Ag$_{3}$Ca$_{3}$P in Cmcm
functional: r2SCAN
mean Bader charge (Ca): 1.40 e
mean Bader charge (Ag): -0.68 e
mean Bader charge (P): -2.15 e